Formula & Symmetry & System & expt. & Method & Remark & Result \\
\hline
monoclinic Hf$_{5}$C$_{3}$Al$_{2}$ & C2/m & 3 GPa & - & DFT-LDA & - & volume 15 Å^3/atom \\
tetragonal W$_{2}$Ta$_{3}$C$_{5}$ & I4/mmm & under biaxial strain of +1.6% in the (001) plane, other dimensions fixed & - & r2SCAN meta-GGA & - & calculated band-gap energy 0.0 eV \\
hexagonal YLu & P-6m2 & - & - & DFT (PBE) & - & formation energy 0.0 eV per atom \\
tetragonal Au$_{3}$Pd & I4/mmm & uniaxial strain ε = +1.5% along [001] & - & DFT (PBEsol) & - & volume 16 Å^3/atom \\
tetragonal CuNi & P4/nmm & - & - & DFT (PBEsol) & - & lattice constant a 2.475 Å; lattice parameter c 7.038 Å; crystallographic density D$_{x}$ 9.418 g/cm3; mean NN distance 2.448 Å; shortest interatomic distance involving Ni 2.421 Å \\
cubic CsAlO$_{2}$ (cesium aluminate) & Fd-3m & - & - & HSE06@PBE & - & calculated band-gap energy 6.0 eV \\
orthorhombic AlTlPAs & Pmm2 & with the lattice vectors of InAlPAs & - & HSE06 hybrid DFT & - & calculated band-gap energy 1.0 eV \\
tetragonal ordered In$_{0.5}$Ga$_{0.5}$As & P-4m2 & with the lattice vectors of InGaP$_{2}$ & - & DFT (PBE) & - & mean NN distance 2.451 Å; mean distance between the arsenic site and the 4 closest atoms 2.486 Å \\
rhombohedral ScCl$_{3}$ (scandium(III) chloride) & R-3 & ε$_{biax}$ = +4.5% in the (0001) plane & - & r2SCAN+rVV10 & doubtful & conduction-band effective mass 7.93 m_e \\
InGaO3 & R3c & - & InGaO3 (β-Ga2O3 type, C2/m): band gap 3.3 eV (approximate) & GLLB-SC & - & calculated band-gap energy 3.3 eV \\
CoNiAu2Sn4 & C2/m & - & - & DFT (PBEsol) & - & volume 19 Å^3/atom \\
hexagonal GaIn$_{2}$LuO$_{6}$ & P-6m2 & - & - & HSE06 hybrid DFT & - & calculated direct band gap 3.075 eV \\
MgCdZnO3 & P3m1 & -3% biaxial strain in the (0001) plane, other dimensions held & - & DFT (PBE) & - & conduction-band effective mass 0.23 m_e \\
MgMnOS & Cm & +2.4% uniaxial strain along [100] & - & DFT (PBE) & - & magnetic moment 0.0 μB per atom \\
orthorhombic VW$_{2}$N$_{3}$ & Immm & - & - & rSCAN & not the ground state & mean density of states in a window of roughly ±0.2 eV centred on E$_{F}$ 0.495 states/eV per atom; spin polarization around the Fermi energy 48.17 %; maximum local spin moment 1.885 Bohr magnetons \\
trigonal AlSc$_{2}$N$_{3}$ & P-3m1 & uniaxial strain ε = +1.6% along [0001] & - & DFT (PBEsol) & - & ⟨ε$_{⊥}$⟩ -0.255 % \\
tetragonal Pd$_{2}$CaAs$_{2}$ & I4/mmm & ε$_{biax}$ = -1.5% in the (001) plane & - & PET-OMat-S (machine-learned potential) & without LO-TO splitting & maximum zone-center phonon frequency (no LO-TO splitting) 219 cm-1 \\
orthorhombic ordered Sn$_{0.5}$Si$_{0.5}$O$_{2}$ & Cmmm & strained +4.5% in shear between [001] and [010] & - & DFT-LDA & - & hole effective mass (harmonic mean over directions) 1.324 m_e; total energy per atom referenced to zero strain 5.207 meV/atom; τ 3.836 GPa \\
rhombohedral BiHg$_{2}$Br & R-3m & - & - & DFT (PBE) & - & crystallographic density D$_{x}$ 9.145 g/cm3; mean NN distance 3.108 Å; lattice constant a 4.439 Å; lattice parameter c 22.02 Å; mean distance between the bismuth site and the 6 closest atoms 3.061 Å \\
MgZnTe2 & P-4m2 & - & - & SevenNet-l3i5 (machine-learned potential) & - & volume 32 Å^3/atom \\
cubic KNbCl$_{6}$ (potassium hexachloroniobate(V)) & F-43m & ε$_{biax}$ = +1.6% in the (001) plane & - & PBE+D3(BJ) & - & lowest zone-center optical phonon frequency (negative if imaginary) -32.87 cm-1 \\
cubic ordered BaZr$_{0.5}$Hf$_{0.5}$O$_{3}$ & Fm-3m & - & - & mBJ & - & calculated direct band gap 4.492 eV \\
SnGe3Si12 & Cm & - & - & HSE06@PBE & doubtful: the step to a band edge, which was taken from another method's bands, may not hold here & calculated direct band gap 0.962 eV \\
orthorhombic Au$_{8}$S & Immm & Immm starting geometry & - & PET-OMAD-S (machine-learned potential) & - & formation energy 0.2 eV per atom \\